monoclinic hafnium oxide, complex formed by Hf-site Sc and Hf-site W, charge -1, spin 1, about C1 symmetry, nucleus: Hf with 7 O at 2.04 to 2.25 Å, 3.42 Å from the atom with the most spin by HSE06 (remark: hardly checked against measurements for such a metal; the isotropic part lacks core polarization) => isotropic hyperfine coupling constant of ¹⁷⁷Hf 8.17 MHz, dipolar ¹⁷⁷Hf hyperfine coupling constant T (A∥ = a_iso + 2T) 0.26 MHz